{"compound": "niobium carbide (Nb₂C)", "space_group": "#164", "system": "biaxial ε∥ = +2.4%, (101̄0) plane", "method": "HISS", "calculated band-gap energy [eV]": 0.00, "experiment": "unstrained NbC0.5 (alloy, orthorhombic): band gap = 0 eV (a metal, no gap)"}
{"compound": "cesium rubidium tin bromide (CsRbSn₂Br₆)", "space_group": "#155", "method": "PET-OMAD-S (machine-learned potential)", "ω_max(Γ) of the simulation cell [cm-1]": 152.1}
{"compound": "1:2 ordered perovskite Ba₃CaTa₂O₉", "method": "DD-r2SCANH", "calculated band-gap energy [eV]": 5.84}
{"compound": "YAuSSe", "space_group": "#35", "method": "r2SCAN+SOC", "average electron effective mass [m0]": 0.26}